Computed values

MoW3 (space group Immm, no. 71) was studied in r²SCAN, where its ρ_a(300 K) equals 5.5 μΩ cm, its ρ (I ∥ b) at 300 K equals 5.4 μΩ cm and its resistivity ρ_c at T = 300 K equals 5.4 μΩ cm.